Calculations on monoclinic ordered Mg<sub>0.4</sub>Zn<sub>0.6</sub>Se<sub>0.6</sub>Te<sub>0.4</sub> in Cm with TASK (remark: doubtful) yield an orientationally averaged effective hole mass (harmonic average) of 0.444 mₑ.
With LDA, we obtain for trigonal Al<sub>4</sub>Se<sub>3</sub>SCl<sub>4</sub> in P3m1 (remark: doubtful) an orientationally averaged effective hole mass (harmonic average) of 1.037 mₑ.
With WC, we obtain for SrHOBr in P63mc an orientationally averaged effective hole mass (harmonic average) of 1.257 mₑ.
Calculations on Ca3Ta2O8 in C2/m with AM05 yield an orientationally averaged effective hole mass (harmonic average) of 2.392 mₑ.